DFT results

Within r²SCAN+rVV10, the reaction Cl* + H* → HCl(g) (recombinative desorption) at neighbouring atoms of two dimers in one row (Ge-Cl and Ge-H) on otherwise H-covered Ge(001)-2×1 at ε∥ = −1.5% (in-plane supercell area 2.48 nm²) (remark: this method missed its lab check on barriers; no saddle was found) is found to have an activation energy Ea of 2.36 eV and a maximum uphill energy along the full pathway through desorption, from any state to any later one of 2.36 eV.
Within r2SCAN meta-GGA, the Σ35 (513)[11-2] symmetric tilt grain boundary in fcc Cu (T = 0 K, tension along the boundary normal with fixed in-plane cell, bicrystal of 40 sites, 4.4 Å wide at its narrowest, 12 Å boundary separation) (remark: not checked against measurements; the boundary rearranged before its highest stress) is found to have a change of theoretical tensile strength versus perfect crystal, same pulling direction, smallest cell of -16.5 %.
A Si dangling bond (backed by three Si, a centre of the Pb family) near the interface of SiO2 on Si(001) (model 3) (0.9 Å into the Si from interface 1, total charge 0, reaction: Si-H + H′2 → Si-H′ + HH′) was studied in HISS (remark: one path at one site in one model; the same calculation in HSE06 missed its lab check), where its energy of the reaction's starting structure, taking the isolated uncharged passivated site plus H2 in vacuum as zero equals 0.11 eV, its saddle-point energy measured from the neutral passivated site and a gas-phase H2 molecule at infinite separation equals 2.89 eV and its ΔE of the final state (reference: passivated site alone at q = 0 and free H2) equals 0.23 eV.
The reaction Al(SCH3)3* → Al vacancy + Al(SCH3)3(g) at a top Al atom (originally bonded to 3 F and 3 O) on fluorinated α-Al2O3(0001), with 10.2 F per nm² (in a rebuilt form of the surface, 1.37 nm² cell) was studied in RPBE//r²SCAN+rVV10 (remark: not checked against measurements; a state may be metastable; the surface has many rebuilt forms, and lower ones may exist), where its etch product desorption energy equals 3.07 eV.
the aqueous cleavage of the Ge-Si bond of Ge(OH)3-SiH3 (a cluster model of SiGe) by HF2⁻ with NH4⁺ (3 further explicit waters, etchant at 1 mol/L, its parts already together, associative path) was studied in PBE0-D3(BJ)/SMD//B3LYP-D4 (remark: this method missed its lab check; ωB97M-V's barriers for Ge and SiGe are far above those from measured etch rates), where its Gibbs free energy barrier at 25 °C (largest rise from the reactants or any preceding minimum) equals 155.1 kJ mol⁻¹ and its per-bond log10 TST rate (rate in s⁻¹) for 1 M preassociated etchant at T = 25 °C equals -14.4.
Ru(acac)2(CO)2* ⟶ Ru(CH3C(O)CHC(CH2)O)(acac)(CO)2* + H* over Ru(0001) at a precoverage of 5.0 O nm⁻² (1.59 nm² cell, acac: acetylacetonate) was studied in r²SCAN+rVV10//rev-vdW-DF2 (remark: the same calculation in rev-vdW-DF2 missed its lab check on clean surfaces' barriers; any barrier to entering the layer is left out), where its Ea,app (from the gas-phase reactant) equals -3.25 eV.
Within r²SCAN+rVV10, polar orthorhombic (Pca21) HfO2 (polar-phase (101) in-plane lattice, ε∥ = +3%, this phase in its lowest-energy epitaxial orientation) (remark: not checked against measurements) is found to have a shortest axis of the pseudocubic unit cell of 5.056 Å, an intermediate axis length of the pseudocubic unit cell of 5.169 Å and a longest pseudocubic axis of 5.254 Å.
Within r2SCAN meta-GGA, the F-43m GaSb host with mercury incorporated at 3.12% of the gallium lattice positions (5.5×10²⁰ cm⁻³) (periodic doping, neutral charge state, lattice vectors held at pristine r2SCAN+rVV10 values, SOC off) (remark: not checked against measurements) is found to have a scattering potential of the dopant for valence band holes (product of cell volume and r.m.s. matrix element, wave vector change 0.52 Å⁻¹, 0.30 eV from the band edge) of 99 eV Å³.
Within RPBE//rev-vdW-DF2, the reaction Ni(dmap)2* → Ni(dmap)* + dmap* on Ni/Si-terminated NiSi(111) (dmap: 1-dimethylamino-2-propoxide) (remark: this method puts whole depositions too far uphill) is found to have a reaction energy with each species adsorbed separately of -1.03 eV.
Within r²SCAN+rVV10, the reaction ZnEt* → Zn* + Et* (further dissociation; following ZnEt2 → ZnEt* + Et*; the grafted Zn is bonded to three W of the surface) on W(110) surface, no adsorbates or surface termination groups (in-plane supercell area 1.13 nm²) (remark: the saddle may be that of another motion) is found to have a zero-point vibrational energy correction to the barrier height of -0.04 eV.
Pt on Al's site in luzonite Ga3AlAs4 (space group P-43m) (an ordered alloy) was studied in DD-RSH-CAM (remark: a lower state may be missing), where its luminescence band width at room temperature for capture of an electron by the defect with charge 0 equals 0.23 eV.
Dissolved Cr in Zr (space group P63/mmc) was studied in RPBE on r²SCAN geometries (remark: the same calculation in r2SCAN missed its lab check), where its equilibrium activation energy for diffusion by the interstitial mechanism, relative to its most stable site equals 1.23 eV.
The band of the symmetric C-H stretch of CH3 bonded to Si (3 modes per cell) at the reacting site after the step O-H* + SiMe3(NMe2) → O-SiMe3* + HNMe2 on Si(111) with a full monolayer of OH groups in on-top sites (1.2 nm² per periodic cell) was studied in r²SCAN+rVV10 (remark: an idealized termination; the product may have lower forms), where its position of the band's lowest-lying mode in the harmonic approximation equals 3000 cm^-1, its harmonic frequency ω of the band's highest-frequency mode equals 3017 cm^-1, its harmonic wavenumber for polarization perpendicular to the surface equals 3015 cm^-1 and its band position (harmonic, electric vector parallel to the surface) equals 3007 cm^-1.
Within r2SCAN meta-GGA, a Ga atom (bonded to 5 O; 3.94 Å from the defect) at an O vacancy with one H 2.2 Å away (charge -1; as H on metal; the missing O was bonded to 2 In and 1 Ga; the metals nearest to the vacant site are In at 1.4 Å, In at 1.9 Å, Ga at 2.9 Å, Zn at 3.0 Å and Ga at 3.1 Å) in low-density amorphous InGaZnO4 (5.53 g/cm³) (remark: not checked against measurements; a learned potential made the glass; it may ionize in a larger cell; metals trap two of the electrons, and in HSE06 such forms are almost never as stable as charge +1; without the cell's charged background, about 0.2 eV higher per unit of positive charge; with the core hole its sign may differ) is found to have an initial-state Ga 1s core-level shift (CLS) from the mean Ga binding energy in the defect-free film of -0.33 eV and an initial-state contribution to the Ga 1s binding energy shift, referenced to the same atom with no defect present of -0.12 eV.
The Mg-Mg pair (MgAl–MgAl) in wurtzite AlN (charge -1, spin 1/2, about Cs symmetry, nucleus: N with 3 Al at 1.85 to 1.87 Å and 1 Mg at 2.06 Å, 3.12 Å from the atom with the most spin) was studied in HSE06 hybrid DFT, where its ¹⁴N A-tensor eigenvalue of smallest magnitude equals 0.76 MHz, its ¹⁴N HFC principal value Aii (second largest in magnitude) equals 0.78 MHz, its A(¹⁴N) principal value (largest in magnitude) equals 13.5 MHz and its core-polarization contribution to the ¹⁴N isotropic hyperfine coupling constant equals -4.12 MHz.
The etch step (*O)SiF3 + HF(g) + H2O(g) → *OH + H2O(g) + SiF4(g) (HF breaking the last Si-O back bond, with H2O as the proton's relay; once the site has reacted with 2 HF) on α-SiO2 (quartz) (10-10) with 7.6 vicinal Si–OH per nm² (A_cell = 1.31 nm²) was studied in HSE06-D3(BJ)//r²SCAN+rVV10, where its calculated energy gap Eg of the thin slab with its surface states prior to the reaction equals 7.28 eV, its HOMO level of the slab before the etch step (E_vac = 0) equals -9.28 eV, its E_LUMO − E_vac of the slab before reaction equals -2.00 eV, its calculated Eg (thin slab with surface states, after the step, any gaseous product desorbed) equals 7.42 eV, its vacuum-aligned highest occupied level of the product slab, free of gaseous products equals -9.48 eV and its slab LUMO energy vs. vacuum after reaction, with any gas-phase product removed equals -2.06 eV.